Lu₄ScIn₅ (P4/mmm)
functional: PET-OMat-S (machine-learned potential)
remark: doubtful: it relaxed to a cell whose proportions differ from the given one's by over 8%
mean atomic volume: 25 Å³/atom

Ir₅Au (Cmmm)
functional: r2SCAN meta-GGA
N(E) within ~0.2 eV of E_F: 1.248 states/eV per atom

Ti4MoIr3 (I4/mmm)
functional: vdW-DF-cx
ΔH_f: -0.8 eV/atom

PbCdSnTe₃ (P3m1), +1.2% equibiaxial strain in (0001)
functional: r2SCAN meta-GGA
strain perpendicular to the (0001) plane: -1.297 %